Computed values

formula & space group & theory & net magnetic moment μ [μ_B/atom] \\
\hline
GaY$_6$Te$_2$S$_3$ & C2/m, no. 12 & r2SCAN+rVV10 & 0.00 \\